Simulation summary

monoclinic SbTeSe4 (space group P2/m) | r2SCAN+rVV10 | unscreened plasma frequency along a 2.76 eV | plasma energy along the b direction 2.60 eV | c-axis plasma frequency 2.59 eV | max. eigenvalue of the ωp tensor 2.79 eV
Y5Ge2Bi2 (space group Cmce) | r2SCAN+rVV10 | unscreened plasma frequency along a 1.27 eV | plasma energy along the b direction 1.93 eV | c-axis plasma frequency 1.98 eV | max. eigenvalue of the ωp tensor 1.98 eV
trigonal Ge2Sb2S5 (space group P-3m1) | r2SCAN+rVV10 | unscreened plasma frequency along a 0.89 eV | plasma energy along the b direction 0.89 eV | c-axis plasma frequency 0.69 eV | max. eigenvalue of the ωp tensor 0.89 eV
monoclinic KTa2Se4 (space group Pm) | r2SCAN+rVV10 | unscreened plasma frequency along a 0.86 eV | plasma energy along the b direction 1.80 eV | c-axis plasma frequency 0.71 eV | max. eigenvalue of the ωp tensor 1.80 eV
orthorhombic MgPdAl (space group Imma) | r2SCAN+rVV10 | unscreened plasma frequency along a 5.02 eV | plasma energy along the b direction 4.31 eV | c-axis plasma frequency 6.52 eV | max. eigenvalue of the ωp tensor 6.52 eV
trigonal Li2HfAs2 (space group P-3m1) | r2SCAN+rVV10 | unscreened plasma frequency along a 1.11 eV | plasma energy along the b direction 1.11 eV | c-axis plasma frequency 0.47 eV | max. eigenvalue of the ωp tensor 1.11 eV
rock-salt HfC (space group Fm-3m) | r2SCAN+rVV10 | unscreened plasma frequency along a 3.75 eV | plasma energy along the b direction 3.75 eV | c-axis plasma frequency 3.75 eV | max. eigenvalue of the ωp tensor 3.75 eV
triclinic CsCd (space group P-1) | r2SCAN+rVV10 | unscreened plasma frequency along a 1.57 eV | plasma energy along the b direction 2.20 eV | c-axis plasma frequency 1.35 eV | max. eigenvalue of the ωp tensor 2.22 eV
rhombohedral ScIn2Se4 (space group R-3m) | r2SCAN+rVV10 | unscreened plasma frequency along a 2.35 eV | plasma energy along the b direction 2.35 eV | c-axis plasma frequency 2.34 eV | max. eigenvalue of the ωp tensor 2.35 eV
trigonal RbHfSe2 (space group P-3m1) | r2SCAN+rVV10 | unscreened plasma frequency along a 4.13 eV | plasma energy along the b direction 4.13 eV | c-axis plasma frequency 1.64 eV | max. eigenvalue of the ωp tensor 4.13 eV
cubic Ta3Nb (space group Fm-3m) | r2SCAN+rVV10 | unscreened plasma frequency along a 8.82 eV | plasma energy along the b direction 8.82 eV | c-axis plasma frequency 8.82 eV | max. eigenvalue of the ωp tensor 8.82 eV
La4Te3S (space group R-3m) | r2SCAN+rVV10 | unscreened plasma frequency along a 3.01 eV | plasma energy along the b direction 3.01 eV | c-axis plasma frequency 2.41 eV | max. eigenvalue of the ωp tensor 3.01 eV
monoclinic KTa2Te4 (space group C2/m) | r2SCAN+rVV10 | unscreened plasma frequency along a 1.07 eV | plasma energy along the b direction 2.39 eV | c-axis plasma frequency 1.22 eV | max. eigenvalue of the ωp tensor 2.39 eV
Bi2Ge3Te6 (space group R3m) | r2SCAN+rVV10 | unscreened plasma frequency along a 0.86 eV | plasma energy along the b direction 0.86 eV | c-axis plasma frequency 0.72 eV | max. eigenvalue of the ωp tensor 0.86 eV
cubic LiZr2S4 (space group Fd-3m) | r2SCAN+rVV10 | unscreened plasma frequency along a 2.61 eV | plasma energy along the b direction 2.61 eV | c-axis plasma frequency 2.61 eV | max. eigenvalue of the ωp tensor 2.61 eV
GaTa4Te4Se4 (space group F-43m) | r2SCAN+rVV10 | unscreened plasma frequency along a 0.63 eV | plasma energy along the b direction 0.63 eV | c-axis plasma frequency 0.63 eV | max. eigenvalue of the ωp tensor 0.63 eV
Tl5Cd2Te5 (space group C2/m) | r2SCAN+rVV10 | unscreened plasma frequency along a 2.07 eV | plasma energy along the b direction 2.07 eV | c-axis plasma frequency 2.42 eV | max. eigenvalue of the ωp tensor 2.42 eV
rhombohedral Sb3Se2 (space group R-3m) | r2SCAN+rVV10 | unscreened plasma frequency along a 4.12 eV | plasma energy along the b direction 4.12 eV | c-axis plasma frequency 4.14 eV | max. eigenvalue of the ωp tensor 4.14 eV
cubic Li2HgBi (space group F-43m) | r2SCAN+rVV10 | unscreened plasma frequency along a 4.66 eV | plasma energy along the b direction 4.66 eV | c-axis plasma frequency 4.66 eV | max. eigenvalue of the ωp tensor 4.66 eV
hexagonal SrGaGe (space group P63/mmc) | r2SCAN+rVV10 | unscreened plasma frequency along a 2.42 eV | plasma energy along the b direction 2.42 eV | c-axis plasma frequency 3.46 eV | max. eigenvalue of the ωp tensor 3.46 eV
padmaite (BiPdSe) | r2SCAN+rVV10 | unscreened plasma frequency along a 2.90 eV | plasma energy along the b direction 2.90 eV | c-axis plasma frequency 2.90 eV | max. eigenvalue of the ωp tensor 2.90 eV
monoclinic AsTeSe3 (space group P21/m) | r2SCAN+rVV10 | unscreened plasma frequency along a 2.82 eV | plasma energy along the b direction 2.27 eV | c-axis plasma frequency 0.68 eV | max. eigenvalue of the ωp tensor 2.83 eV
PdZnIn (space group Cmcm) | r2SCAN+rVV10 | unscreened plasma frequency along a 7.49 eV | plasma energy along the b direction 5.00 eV | c-axis plasma frequency 6.25 eV | max. eigenvalue of the ωp tensor 7.49 eV
Ag2Br3 (space group R-3c) | r2SCAN+rVV10 | unscreened plasma frequency along a 1.92 eV | plasma energy along the b direction 1.92 eV | c-axis plasma frequency 2.44 eV | max. eigenvalue of the ωp tensor 2.44 eV